formula  symmetry  case  functional  remark  quadrupole coupling eQVzz/h of ¹⁷O [MHz]  net spin on the atom (in its Voronoi cell) [electrons]
baddeleyite (zirconia)  -  point defect N_O, charge +2, spin 1/2, on the O site with 3 Zr at a mean 2.09 Å, about C1 symmetry, nucleus: O with 4 Zr at 2.14 to 2.29 Å, 2.62 Å from the atom with the most spin  r²SCAN on HSE06 geometries  -  -0.83  0.012
α-quartz SiO2  P3221  As on Si's site next to C on Si's site, charge 0, spin 1/2, about C1 symmetry, nucleus: O with 1 C at 1.38 Å and 1 As at 1.90 Å, 1.9 Å from the atom with the most spin  r²SCAN on HSE06 geometries  this charge is never the stable one  -9.31  0.266